First-principles data

According to r2SCAN+rVV10, a free-standing (010) film of 6 cation layers cut from antipolar orthorhombic (Pbca) Hf0.5Zr0.5O2 (indexed on a 10.0 × 5.2 × 5.1 Å cell, Hf and Zr in alternate planes, with 2 × (O replaced by NH) on each face per 51 Å² cell) (remark: not checked against measurements; sensitive to the arrangement of H) has an effective coordination number in cation layer 1 (counted from the face with the higher vacuum level) of 5.5, an effective coordination number in cation layer 2 (counted from the face with the higher vacuum level) of 6.7, an effective coordination number in cation layer 3 (counted from the face with the higher vacuum level) of 6.8, an effective coordination number in cation layer 4 (counted from the face with the higher vacuum level) of 6.8, an effective coordination number in cation layer 5 (counted from the face with the higher vacuum level) of 6.7 and an effective coordination number in cation layer 6 (counted from the face with the higher vacuum level) of 5.5. According to r2SCAN+rVV10, a free-standing (001) film of 10 cation layers cut from rutile (P42/mnm) GeO2 (2×2 cell, with 4 HF taken up on each face per 78 Å² cell) (remark: not checked against measurements) has an effective coordination number in cation layer 1 (counted from the surface, mean of both faces) of 4.5, an effective coordination number in cation layer 2 (counted from the surface, mean of both faces) of 5.9, an effective coordination number in cation layer 3 (counted from the surface, mean of both faces) of 6.0, an effective coordination number in cation layer 4 (counted from the surface, mean of both faces) of 6.0 and an effective coordination number in cation layer 5 (counted from the surface, mean of both faces) of 6.0.